Calculated properties

## ZrNbAl4 (F-43m)
MACE-MPA-0 (machine-learned potential) results
volume: 16.9 A^3/atom

## Mo3S3Se2Te (P3m1, #156)
r2SCAN+D3(BJ) results
volume: 19.8 A^3/atom

## Ge2Pt2STe (P2_1, #4), external pressure of 10 GPa
PBE0-1/3+SOC results
theoretical lowest direct band-gap energy E_dir: 2.243 eV

## AlTi2 (Immm, #71)
PBEsol results
formation energy per atom: -0.30 eV per atom